First-principles data

Task: estimate the HSE06 result for a (100)-oriented Pb₄S₃Se surface (space group P2₁/m) (thickness t = 7.9 Å).
Answer: theoretical band-gap energy 1.83 eV

Q: What does r2SCAN give for the (10-10) surface of Ra2SrPo3 (space group P-3m1) (4.4 Å film)?
A: The surface energy σ is 0.61 J m-2.

Q: What does HSE06 give for Sr16Cu15Pd (space group P-6m2)?
A: The electronic DOS in a window of about ±0.4 eV centered on the Fermi energy is 0.466 states/eV per atom.

Task: estimate the PBEsol result for S incorporated on the Te sublattice in Cu₂CdGeSe₃Te (space group Cm) (1 out of 4).
Answer: ΔE_sub -0.59 eV

Task: estimate the PBEsol result for BaAg2Sb2 (space group P4/nmm).
Answer: volume 26.1 A^3/atom

Q: What does PBEsol give for a neutral vacancy on the Ta sublattice in TaFe (space group Pm3̄m) (32-site supercell)?
A: The electronic DOS in a window of about ±0.4 eV centered on the Fermi energy is 0.815 states/eV per atom, the DOS spin polarization near EF is 49.59 %, the net spin magnetic moment per cell is 10.56 Bohr magnetons and the highest spin moment of any atom is 1.034 Bohr magnetons.

Q: What does PBEsol give for ZrMn₆AlIn₅ (space group P6̄m2)?
A: The net magnetization is 1.02 μB per atom.

Q: What does r2SCAN give for Si incorporated on the Ga sublattice (site 3 of 4) in Ga₄Al₃P₂As₅ (space group R3m) (1 out of 12)?
A: The lattice parameter a is 3.973 angstrom, the lattice parameter c is 67.85 angstrom, the avg. dopant–NN distance (4 neighbors) is 2.381 angstrom and the relative change in volume per atom is -0.011 %.

Q: What does HSE06 give for neutral antisite Y on the Al sublattice (14-fold site) in LaY₄Al₅ (space group P4/mmm) (40-site supercell, all Δμ = 0 relative to the elemental phases) (remark: doubtful: it includes the strain energy of another functional's geometry)?
A: The defect formation energy is 1.72 eV.

Task: estimate the v2-sregTM result for ZrTiSn (space group P4/nmm).
Answer: theoretical band-gap energy 0.00 eV

Q: What does r2SCAN+SOC give for a (101)-oriented BaNiAuP surface (space group P4/nmm) (thickness t = 11.0 Å)?
A: The electronic DOS in a window of about ±0.2 eV centered on the Fermi energy is 0.537 states/eV per atom.

Q: What does SevenNet-l3i5 (machine-learned potential) give for Cs₂Fe₂IBr₅ (space group Cm)?
A: The maximum phonon frequency at Γ (simulation cell) is 300.7 cm-1.

Task: estimate the r2SCAN result for a neutral F vacancy in Ba3CaF8 (space group I4/mmm) (24-atom cell).
Answer: net spin magnetic moment per cell 1.001 Bohr magnetons and highest spin moment of any atom 0.033 Bohr magnetons

Q: What does PET-MAD-S 1.6 (machine-learned potential) give for Pd incorporated on the Cu sublattice in Pt₂CuS₄ (space group P2/m) (1 out of 4)?
A: The ΔE_sub is 0.36 eV.

Task: estimate the MGGAC result for a neutral Pd vacancy in Pd2Te3 (space group R-3m) (35-atom cell).
Answer: electronic DOS in a window of about ±0.4 eV centered on the Fermi energy 0.521 states/eV per atom

Q: What does WC give for AgNi₂GaF₈ (space group Cmmm) (remark: doubtful: it includes the strain energy of another functional's geometry)?
A: The formation energy is -1.83 eV per atom.